PBE+D4 predicts that Cd_Al (site 1 of 4) in Al7 Cu1 in C2/m (on 1 of 21 sublattice sites) has a substitution energy of 0.85 eV.

PBE+D3(BJ) predicts that Cl_Te in Sb2 Se2 Te1 in R3m (+2% biaxial strain in the (0001) plane, 1/7 doping) has a substitution energy of -0.32 eV.

r²SCAN gives P substituting for Si in Ge4Si in I-4m2 (1 in 6) a substitution energy of 0.70 eV.

PBE predicts that Ga_In (site 4 of 4) in As1 In4 P3 in R3m (on 1 of 16 sublattice sites) has a substitution energy of -0.13 eV.

r²SCAN gives As_Si (site 3 of 4) in Pt3 Si4 Zr1 in Pm (on 1 of 16 sublattice sites) a substitution energy of 0.16 eV.

MACE-MPA-0 (machine-learned potential) gives Bi_Se in Hf1 Se2 Te2 Ti1 in P2/m (on 1 of 8 sublattice sites) (remark: doubtful: it includes the strain energy of another functional's geometry) a substitution energy of 1.98 eV.

PET-OMat-S (machine-learned potential) predicts that Si_Sb in In3 P2 Sb1 in P3m1 (on 1 of 4 sublattice sites) has a substitution energy of 0.71 eV.

r²SCAN predicts that Ge_Si (site 1 of 2) in MgSiO3 (magnesium metasilicate) in Imm2 (on 1 of 6 sublattice sites) (remark: doubtful: it includes the strain energy of another functional's geometry) has a substitution energy of 3.20 eV.

PET-OMat-S (machine-learned potential) gives Se_As in chalcopyrite zinc germanium arsenide in I-42d (+3% biaxial strain in the (001) plane, 1/16 doping) a substitution energy of -0.14 eV.

LDA gives Ge_As in Al2 As1 P1 in P-4m2 (on 1 of 8 sublattice sites) a substitution energy of 1.98 eV.

LAK predicts that Sb_Sn (next to 3 Ge and 1 Si) in Ge3 Si1 Sn2 in P3m1 (on 1 of 8 sublattice sites) (remark: doubtful: it includes the strain energy of another functional's geometry) has a substitution energy of 0.56 eV.

r²SCAN predicts that C_B in B2 Si1 V5 in Fmmm (on 1 of 8 sublattice sites) has a substitution energy of 0.36 eV.

PBEsol predicts that Zn_Ga in Al2 Ga1 In1 O6 in R3 (on 1 of 4 sublattice sites) has a substitution energy of 2.95 eV.

PBE predicts that Sb substituting for V in rutile VO2 in P42/mnm (1 in 8) (remark: doubtful: it includes the strain energy of another functional's geometry) has a substitution energy of 4.48 eV.

r²SCAN predicts that Ge substituting for As in SrCuNiAs2 in I-4m2 (1 in 10) (remark: doubtful: it includes the strain energy of another functional's geometry) has a substitution energy of 0.38 eV.

r²SCAN predicts that Al_Si in Hf1 O8 Si1 Zr2 in I-4 (on 1 of 4 sublattice sites) (remark: doubtful: it includes the strain energy of another functional's geometry) has a substitution energy of 2.14 eV.